DFT results

With r2SCAN+rVV10, we obtain for Mg2RuInGa2 intermetallic [C2/m] a cell volume per atom of 18 Å3/atom.

With r2SCAN, we obtain for double perovskite Ba2LuTaO6 a cell volume per atom of 15 Å3/atom.